- reaction MoH2Cp2* → MoHCp2* + H* on Si-terminated tetragonal MoSi2(112) precovered with 3.6 N(CH3)2 per nm², in-plane cell area 1.65 nm²: rev-vdW-DF2 transition-state Mo–H bond length for the bond being broken 2.15 Å, transition-state imaginary-mode wavenumber with immobile slab atoms, sign dropped 914 1/cm, net charge on the adsorbate at the saddle point (Bader partitioning) 0.02 e, ZPVE correction to the forward barrier height -0.06 eV